Crystal & Space group & System & Functional & Remark & Result & experiment \\
\hline
monoclinic InAl$_7$N$_5$AsP$_2$ & No. 6 & [010] axis strained by +2%, remaining dimensions unchanged & sX-LDA & doubtful: the gap is so narrow that the bands may be crossed or inverted & calculated smallest direct gap 0.089 eV & - \\
Fe2CrCSn & P4/mmm & - & r2SCAN & - & lowest optical phonon at the zone centre (negative if imaginary) 151.6 cm⁻¹ & - \\
ScSbO4 & C2/m & - & r2SCAN & - & formation energy -2.5 eV per atom & - \\
In2SbPS6 & Pmn21 & - & PBEsol & - & electron effective mass 0.43 electron masses & - \\
ScGaZnO4 & R3m & +0.75% biaxial strain in the (0001) plane & r2SCAN & - & static dielectric constant 15 & - \\
chalcopyrite magnesium germanium phosphide & - & (100)-plane biaxial strain: +2% & SevenNet-0 (machine-learned potential) & - & lowest optical phonon at the zone centre (negative if imaginary) 102.3 cm⁻¹ & - \\
cubic Pt$_6$AgSb & No. 225 & lattice parameters set to Pt$_6$CuSb values & PBEsol & - & lowest optical phonon at the zone centre (negative if imaginary) 40.40 cm⁻¹ & - \\
monoclinic Ti$_4$PAsBiSb & No. 10 & (001) in-plane biaxial strain of +3%, no out-of-plane cell relaxation & HSE06 & - & calculated band gap 0.0 eV & - \\
VPb2I6 & C2/m & - & r2SCAN+rVV10 & - & magnetic moment 0.3 μB per atom & - \\
wurtzite beryllium oxide & - & (10$\bar{1}$0)-plane biaxial strain: +1% & PBEsol & without LO-TO splitting & highest zone-center phonon 862 cm⁻¹ & unstrained BeO (bromellite, P63mc): highest zone-centre phonon = 1097 cm⁻¹ (Raman) \\
tetragonal BaGaAlTe$_4$ & No. 125 & - & PBEsol & - & elastic constant C13 14.83 GPa; elastic constant C33 59.83 GPa; elastic constant C44 14.53 GPa; Poisson's ratio (Hill average) 0.260; longitudinal speed of sound in a polycrystal 2.889 km/s; transverse speed of sound in a polycrystal 1.646 km/s & - \\
monoclinic BaSrLaNbO$_6$ & No. 8 & - & r2SCAN & doubtful & hole mass (harmonic mean over directions) 3.253 m_e & - \\